Simulation summary

Formula  Symmetry  Case  Theory  Remark  Result
orthorhombic Hf0.5Zr0.5O2 between W(001) electrodes with 6.0 more O per nm²  -  O atom (bonded to 2 W at 2.10 to 2.23 Å and 2 Hf at 2.19 to 2.40 Å; 1.6 Å into the orthorhombic Hf0.5Zr0.5O2 from the electrode's outer plane that the polarization points away from) in a stack  r2SCAN meta-GGA  one small model of the interface; the stack has a lower, rebuilt form  ground-state atoms-in-molecules (AIM) charge on O -1.28 e; number of electrons gained by the core-ionized atom in bands within ~1 eV of E_F -0.02
gaseous FeCl(CO)2  -  name: dicarbonylchloroiron  ωB97M-V//ωB97X-D3(BJ)  a ground state's spin is unsure  relative electronic energy of the doublet state (quartet = 0) 0.40 eV
reaction Rh(C2H4)(Cp)* → Rh(C2H4)* + (Cp)* on Al/Rh-terminated RhAl(110)  -  -  RPBE//rev-vdW-DF2  this method puts whole depositions too far uphill  ΔE_r (each adsorbed species calculated separately) -0.19 eV
α-aluminium oxide  -  rhodium incorporated on the aluminum sublattice (RhAl), net spin 1 μB at charge -1 and 2 μB at charge -2  r2SCAN meta-GGA  this method missed its lab check  (1-/2-) double acceptor level above the valence band 5.37 eV; (1-/2-) double acceptor level below the conduction band 1.78 eV
silicon nitride wet-etch step in which aqueous F⁻ with NH4⁺ breaks the Si-N bond of the model cluster SiF3-NHSiH3  -  3 further explicit waters, etchant at 1 mol/L, its parts already together, associative path  ωB97M-V/SMD//B3LYP-D4  this method missed its lab check; ωB97M-V's Si-N barriers are far below those from measured etch rates  gas-phase electronic component of the free-energy barrier at 25 °C 70.1 kJ/mol; continuum solvation correction ΔΔG_solv to the free-energy barrier at 25 °C -30.5 kJ/mol; ZPE part of the Gibbs barrier (25 °C) -8.9 kJ/mol; thermal enthalpy component of the free energy barrier at 25 °C -4.9 kJ/mol; -TΔS term in the Gibbs free energy barrier at 25 °C 11.4 kJ/mol
a free-standing (001) film of 4 cation layers cut from antipolar orthorhombic (Pbca) Hf0.5Zr0.5O2  -  indexed on a 10.0 × 5.2 × 5.1 Å cell, Hf and Zr in alternate planes, bare  one-shot HSE06 on r2SCAN+rVV10 orbitals and geometries  not checked against measurements; the k-mesh can miss a band edge  electron affinity measured from the bulk E_C to the mean of the two surface vacuum levels 2.39 eV
layered h-Al0.75Sc0.25N (constrained flat) doped with 4.17 cat.% Mg and with O on 4.17% of the anion sites  -  stress-free, one quasi-random Al34Sc12Mg2N46O2 cell  DFT-LDA  not checked against measurements  relative energy with respect to the wurtzite phase 64.1 meV per formula unit
amorphous In-Ga-Zn oxide (In:Ga:Zn = 2:1:1)  -  O atom (bonded to 4 In; 2.73 Å from the defect) at an O vacancy (charge 0; the missing O was bonded to 3 In and 1 Zn; nearest metals Zn at 1.8 Å, In at 1.9 Å, In at 2.1 Å, In at 2.2 Å and In at 3.6 Å)  HSE06 on r2SCAN geometries  such values missed their lab check; a learned potential made the glass; includes a lasting rearrangement of the glass  ¹⁷O quadrupolar coupling constant C_Q 4.25 MHz
ruthenium metal (Ru)  No. 194  freestanding [0001]-oriented nanowire, 1.22 nm in diameter,, 37 atoms per repeat  r2SCAN meta-GGA  magnetic here, unlike the bulk, perhaps spuriously; functionals differ widely on its moments  max. site magnetic moment 1.23 μ_B; minimum local magnetic moment (negative if antiparallel to the largest) -1.20 μ_B; net magnetic moment per 37-atom cell (sum of atomic moments) 2.34 μ_B
bare RuAl(110)  -  surface Ru atom (bonded to H, 6 Al and 4 Ru, and to C of the adsorbate; 0.1 Å above the adsorbate-free surface's top heavy atom; one of 2 alike) beside intact adsorbed (2,4-dimethylpentadienyl)(ethylcyclopentadienyl)ruthenium, coverage 1.00 per nm²  r2SCAN on r2SCAN+rVV10 geometries  partly dissociated, with a bond stretched by over 18%  initial-state Bader charge of Ru (no core hole) -1.69 e; Bader charge on core-ionised Ru, counting the hole's positive charge -1.53 e
bare (101) surface of anatase TiO2  -  ordered monolayer of the thiol C8H18S (R-SH → RS* + H*, R = octyl, H* on a surface anion), 5.17 molecules per nm², 2 per cell  optB88-vdW on rev-vdW-DF2 geometries  not checked against measurements; protons moved, so the layer isn't quite the equation's product  monolayer formation energy per molecule from the uncoated substrate and the vapor (negative values favorable) -1.68 eV
the gas-phase silylation AlH(CH3)2 + SiH4 → AlH(SiH3)(CH3) + CH4  -  -  ωB97X-D3(BJ)  -  Al–Si internuclear separation for the new bond in the first-listed product 2.44 Å; Mayer bond order of the new Al-Si bond in the first product 0.92; Hirshfeld stockholder charge on the first product's aluminum atom 0.47 e; H–C internuclear separation for the new bond in the second-listed product 1.10 Å; Mayer bond index for the H-C bond formed in the second product 1.00
pristine TiN(100)  -  reaction SiH2I2 → SiH2I* + I* at a full inhibitor layer of aniline (bound by aniline → C6H6N* + ½ H2; 4.5 per nm²), 1.78 nm² cell, gas at 10 Pa  transition-state theory on rev-vdW-DF2//r2SCAN+rVV10  not checked against measurements; from a constrained structure, not a true saddle; the top may be a constrained point on the way into the layer; with estimated vibrations  Arrhenius activation energy E_a with the adsorbed state as initial state, T = 400 °C 1.25 eV; log10[k(400 °C)/s⁻¹] for the adsorbed precursor state reacting 4.0; log10 of the back-reaction rate constant in s⁻¹ at 400 °C 9.8; log10 of the forward turnover frequency in s⁻¹ at 400 °C, neglecting the reverse reaction -7.4
surface reaction Mo(C2H5)Br3(ads) + H(ads) → MoBr3(ads) + C2H6(ads) on Mo(110)  -  -  optB88-vdW//rev-vdW-DF2  the same calculation in rev-vdW-DF2 missed its lab check; a reactant or product has no intact minimum; further bonds break past the saddle  activation energy relative to the separately adsorbed reactants 1.03 eV
scandium-doped wurtzite AlN (41.7% of cation sites) with dopants only in alternate basal planes  -  stress-free, Al28Sc20N48 cell  GGA-PBEsol  -  a-axis lattice parameter 3.293 Å; lattice constant c 5.074 Å
clean (110) facet of W  -  reaction SiH(NMe2)3 → SiH(NMe2)2* + NMe2* (SiH(NMe2)3 = tris(dimethylamino)silane) at a full inhibitor layer of butanethiol (bound by BuSH → C4H9* + S* + ½ H2; 2.7 per nm²), 1.48 nm² cell  r2SCAN+rVV10  not checked against measurements; the inhibitors move aside, over an unknown barrier  adsorbed-product state energy with respect to the isolated reactants 0.78 eV
a-In–Ga–Zn–O with cation ratio In:Ga:Zn = 2:1:3  -  O atom (bonded to 4 In at 2.09 to 2.52 Å), defect-free, quenched sample 1  HSE06 on r2SCAN geometries  such values missed their lab check; a learned potential made the glass  ¹⁷O quadrupolar coupling constant C_Q 1.83 MHz
gas-phase dissociative electron attachment e⁻ + SiF3(NEtMe) → SiF3⁻ + NEtMe  -  -  r2SCAN-D4//ωB97X-D3(BJ)  not checked against measurements  0 K thermochemical threshold energy 1.99 eV
Si-substituted Pca2₁ HfO2, 6.25% of cation sites  -  (111) film at 0% biaxial strain, one quasi-random Hf30Si2O64 cell, uniform polarization reversal through the tetragonal structure  r2SCAN+rVV10  the tetragonal structure is distorted  mean anion displacement relative to the cations 0.446 Å; mean effective charge of an anion over its switching displacement -1.91 e
Cl⁻ formation from gaseous SnCl3 by electron-induced ion-pair dissociation, leaving SnCl2⁺  -  -  ωB97M-V//ωB97X-D3(BJ)  not checked against measurements  0 K thermochemical threshold energy 8.20 eV
SiH3Cl* dissociation to SiH2Cl* + H* over the hexagonal MoSi2(10-11) surface with Si termination  -  -  harmonic transition-state theory on rev-vdW-DF2  this method missed its lab check on barriers; the saddle is mainly another motion than the bond's breaking; further bonds break past the saddle  decadic logarithm of the forward rate coefficient in s⁻¹ at 200 °C 9.6; decadic logarithm of the forward rate coefficient in s⁻¹ at 300 °C 10.0; decadic logarithm of the forward rate coefficient in s⁻¹ at 400 °C 10.3; log10 of the reactive sticking coefficient at 300 °C -2.2
C out-diffusion at the Si-terminated C54-TiSi2(111) surface  -  axes a < b < c, 1.5 C atoms/nm², from its most stable site 2.15 to 4.3 Å deep to that up to 2.15 Å deep  r2SCAN+rVV10 + harmonic transition-state theory on rescaled rev-vdW-DF2 geometries and vibrations  not checked against measurements; the clean surface is partly reconstructed  decimal logarithm of the rate constant k in reciprocal seconds at 200 °C 7.1; decimal logarithm of the rate constant k in reciprocal seconds at 300 °C 8.1; decimal logarithm of the rate constant k in reciprocal seconds at 400 °C 8.8
Al-terminated Al3Ti(110) with an adlayer of Cl atoms  -  1.4 nm² cell  rev-vdW-DF2  not checked against measurements; the surface itself rearranges; at best metastable in rev-vdW-DF2; may be far too high, as forms that rebuild the surface were set aside  ΔE_f per adsorbate at 8.6 nm^-2 vs. Cl2(g), mean -2.24 eV
solution-phase Si-Si bond oxidation of Si(OH)3-SiH3 (Si cluster model, oxidizer: HOCl, solvent: water)  -  3 further explicit waters, etchant at 1 mol/L, an alternative to the lowest path found, multistep oxidation  ωB97M-V/C-PCM//B3LYP-D4  this method missed its lab check  maximum Gibbs energy rise from the reactants or any minimum to a later transition state at 25 °C 86.6 kJ/mol
gas-phase dissociative ionization e⁻ + Et2S → CH3CH2S + C2H5⁺ + 2 e⁻  -  parent molecule: diethyl sulfide  r2SCAN-D4//ωB97X-D3(BJ)  not checked against measurements  0 K thermochemical threshold energy 11.05 eV
gas-phase reaction [Ga(SMe)3]2 → 2 Ga(SMe)3  -  -  a collision-limit estimate on PBE0-D3(BJ)  not checked against measurements  log10 of an upper bound on the high-pressure rate constant in s⁻¹ at 200 °C 5.3; log10 of an upper bound on the high-pressure rate constant in s⁻¹ at 300 °C 7.7; log10 of an upper bound on the high-pressure rate constant in s⁻¹ at 400 °C 9.3
reaction Co(EtCp)* → Co* + (EtCp)* on Al/Co-terminated CoAl(110)  -  -  harmonic transition-state theory on rev-vdW-DF2  this method missed its lab check on barriers; the program warned about an electronic state; DFT didn't follow the whole path  log10(k_rev/s⁻¹) at 300 °C, per site at unit coverages 6.5
amorphous SiO2 with 4.1 OH groups/nm²  -  F atom (in F2Si; bonded to Si; one of 2 alike) of reacted SiF2 (inserted into a surface Si-O bond), coverage 0.69 per nm²  HSE06 ΔSCF on r2SCAN+rVV10 geometries  not checked against measurements; one small patch, and a learned potential made the glass; the surface is metastable, as it has a lower form; other products may be lower  F 1s core-level shift with respect to Si-bound F in gaseous SiF2 -0.80 eV
β-gallia  No. 12  chlorine–lithium defect pair (ClO–LiGa), in its lowest form at each charge  r2SCAN meta-GGA  not checked against measurements  relaxation volume in charge state +1 with the Fermi level at the valence band maximum 10.4 Å3; Ω_rel for q = +1 with E_F at the conduction-band minimum 17.7 Å3
diamond cubic Si  Fd-3m  Mn on Si's site, charge +1, spin 1, about Td symmetry, nucleus: Si with 3 Si at 2.35 Å and 1 Mn at 2.49 Å, 2.49 Å from the atom with the most spin, mean of 4 alike  DD-PBE0 on HSE06 geometries  may be spin-contaminated  spin-up minus spin-down electron count in the atom's Voronoi cell -0.189 electrons
gas-phase reaction AuMe3(PH3) → AuMe3 + PH3  -  -  ωB97M(2)//PBE0-D3(BJ)  this method missed its lab check  bond dissociation enthalpy (BDE) at 298 K 122.4 kJ/mol
bixbyite In2O3  Ia-3  As on In's site, charge +2, on the In site with 6 O at 2.18 Å  r2SCAN meta-GGA  -  avg. Bader charge (6 O sites, 1.9 Å from defect center) -1.23 e; avg. Bader charge (6 In sites, 3.3 Å from defect center) 1.92 e; avg. Bader charge (3 In sites, 3.8 Å from defect center) 1.93 e